Simulation summary

r2SCAN+rVV10 run on La8PSe4S3 (space group R-3m) finished: λ_dip (reflectance) = 550 nm, reflectance at the dip = 11 %
r2SCAN+rVV10 run on BiY5Se5 (space group C2/m) finished: ΔHf = -1.93 eV atom⁻¹